First-principles data

Compound & Space group & Functional & Result \\
\hline
rhombohedral Mg4MnTa3N8 & #166 & r²SCAN & Mn 3d PDOS at E_F (states/eV/Mn atom) 0.88; Ta 5d PDOS at E_F (states/eV/Ta atom) 0.69; N 2p PDOS at E_F (states/eV/N atom) 0.19 \\
Sr6AsP2N & P21/c & r²SCAN+rVV10 & B_0 44 GPa \\
Ti6VRh5 & Cmmm & r²SCAN & spectral extent of optical hyperbolicity 0.00 eV; average interband ε₂ between 800 and 2500 nm 46 \\
tetragonal ThRuAsN & #129 & r²SCAN & CIE L* 72; a* (CIELAB colour) 3; b* coordinate in CIELAB colour space 6; CIELAB chroma 6 \\
orthorhombic Y2CoSn6 & #65 & r²SCAN & plasma frequency ω_p 4.02 eV; v_F,rms 6.17 ×10⁵ m/s; product of electrical resistivity ρ and carrier mean free path λ 19.4 ×10⁻¹⁶ Ω m²; plasma frequency along the direction where it is lowest 2.68 eV; highest plasma frequency ω_p in any direction 4.98 eV; ρ_0λ along the best axis 13.0 ×10⁻¹⁶ Ω m² \\
monoclinic Ag2In8Ga & #12 & r²SCAN & optical reflectivity R at 450 nm 84 %; optical reflectivity R at 550 nm 86 %; optical reflectivity R at 633 nm 86 %; optical reflectivity R at 650 nm 86 % \\
KLiPu2Cl8 & P2/m & r²SCAN+U & VBM-referenced center of mass of the occupied Cl 3p partial DOS -2.52 eV \\
LiSrAuS2 & P2/c & r²SCAN & mean Li Bader volume 3.9 Å³; mean Sr Bader volume 19.0 Å³; mean Au Bader volume 28.5 Å³; mean S Bader volume 31.2 Å³ \\
orthorhombic Sr2BiS4 & #55 & r²SCAN+rVV10 & unscreened Drude plasma frequency ħω_p 1.95 eV; lowest principal unscreened plasma frequency 1.63 eV; lowest bulk plasmon energy 0.61 eV; width Δ(ħω) of the transparency band above the plasmon 0.00 eV; opaque-surface solar absorptance α_sol 77 %; VLT (10 nm film) 87 % \\
orthorhombic Mg2Pd3Au3 & #47 & r²SCAN & maximum ρλ over the transport axes 19.1 ×10⁻¹⁶ Ω m² \\
Ca(AsF6)2 & I-42d & r²SCAN & cell volume per atom 15.8 Å3/atom \\
tetragonal Ca4PdZn & #123 & r²SCAN & formation energy -0.32 eV/atom \\
monoclinic Y5CuSe4 & #12 & r²SCAN & theoretical E_g 0.00 eV \\
orthorhombic LiCaSb & #62 & r²SCAN & distance to the convex hull 0.0 meV atom⁻¹; cohesive energy 3.18 eV/atom; ρ 3.80 g/cm3; spin-orbit-corrected formation energy per atom -1.112 eV/atom \\
orthorhombic CaLa2Te4 & #63 & r²SCAN+rVV10 & La 5d orbital occupancy per atom 1.8; La 4f orbital occupancy per atom 0.2; VBM-referenced center of mass of the occupied La 4f partial DOS -1.06 eV; Te 5s orbital occupancy per atom 1.8; VBM-referenced center of mass of the occupied Te 5s partial DOS -10.02 eV; Te 5p orbital occupancy per atom 4.8 \\
tetragonal La2Rh3AuAs4 & #115 & r²SCAN & plasma frequency ω_p 3.60 eV; v_F,rms 4.39 ×10⁵ m/s; product of electrical resistivity ρ and carrier mean free path λ 17.8 ×10⁻¹⁶ Ω m²; plasma frequency along the direction where it is lowest 2.56 eV; highest plasma frequency ω_p in any direction 4.02 eV; ρ_0λ along the best axis 14.5 ×10⁻¹⁶ Ω m² \\
orthorhombic Ca3Ga2GeSi & #44 & r²SCAN & Ge 4p orbital occupancy per atom 3.7; germanium 4p band centre (filled states only, Fermi level at zero) -2.29 eV; Si 3p orbital occupancy per atom 3.7; silicon 3p band centre (filled states only, Fermi level at zero) -2.33 eV \\
Sn3Se4 & R-3m & r²SCAN+rVV10 & Re(ε) at 633 nm 16; Im(ε) at 633 nm 4.8 \\
rhombohedral La8AsTe4S3 & #166 & r²SCAN+rVV10 & dip position in the reflection spectrum 600 nm; R_min at the reflectivity dip 13 % \\
FrRbAg2Te2 & P-3m1 & r²SCAN+rVV10 shifted to the HSE06 gap & ordinary refractive index at 589 nm 3.03; refractive index at 589 nm for light polarized along c 2.26 \\
orthorhombic KAgPaTe3 & #63 & r²SCAN+rVV10 shifted to the HSE06 gap & index of refraction along a at a wavelength of 589 nm 2.92; refractive index n along [010] at λ = 589 nm 2.62; refractive index at 589 nm for light polarized along c 2.92 \\
Tl3BiTe & P21/m & r²SCAN+rVV10 & EFG tensor eigenvalue V_zz for Bi -56.4 ×10²¹ V/m²; electric field gradient asymmetry η at the bismuth nucleus 0.24; Bi quadrupolar coupling magnitude 575 MHz; frequency of the uppermost Bi NQR line 95.4 MHz; EFG tensor eigenvalue V_zz for Te 7.48 ×10²¹ V/m²; electric field gradient asymmetry η at the tellurium nucleus 0.46 \\
monoclinic Y6BiAs2Te3 & #12 & r²SCAN+rVV10 & minimum yttrium–arsenic bond distance d_min 2.83 Å; minimum yttrium–bismuth bond distance d_min 3.04 Å; minimum yttrium–tellurium bond distance d_min 3.04 Å \\
tetragonal Mg2RhAg & #123 & r²SCAN & shear elastic modulus 43.1 GPa; Young's modulus 112 GPa; Poisson's ratio 0.30; ρ 6.61 g/cm3; incompressibility K 89.2 GPa; elastic anisotropy index Aᵁ 1.5 \\